Computed values

r2SCAN meta-GGA gives Y at the (10-11)[1-210] symmetric tilt grain boundary in hcp Ru (substituting for Ru 1.9 Å from the boundary plane, one solute atom per 0.66 nm²) (remark: this method missed its lab check) an E_seg relative to a substitutional site in bulk Ru (negative if bound) of -0.15 eV. r2SCAN meta-GGA predicts that Nb at the Ru/TiN coincidence phase boundary, (0001) plane of Ru against the Ti-terminated (111) plane of TiN (substituting at the Ru site of greatest compression, areal density one solute per 1.01 nm², 16:13 cell matching, rotation angle 13.9°, TiN in-plane strains of 0.3% and 0.3%) (remark: not checked against measurements; an idealized interface, with no sites tried inside the TiN) has an E_seg relative to a substitutional site in bulk Ru (negative if bound) of 0.00 eV.